compound	space group	system	method	remark	result
single Cr atom on a pristine 2D InSe sheet, one monolayer thick and freestanding	-	-	rev-vdW-DF2 on r²SCAN+rVV10 geometries	not checked against measurements; the top is a crossing of two electronic states	energy barrier for passing through the monolayer from the landing site 0.67 eV; ΔE‡ for passage through the sheet from the most stable site 0.81 eV
α-Al2O3	R-3c	Au on Al's site, in its lowest form at each charge	HSE06	not checked against measurements	relaxation volume (charge state -2, electron reservoir at the VBM) 16.6 Å^3; relaxation volume of the defect with charge -2, electron chemical potential at the CBM 0.2 Å^3; slope of defect formation energy vs. (001) biaxial tensile strain, charge state -2, Fermi level at VBM -655 meV/%; strain coefficient of the formation energy for uniaxial stress along [100], tension positive, charge state q = -2, EF = VBM -229 meV/%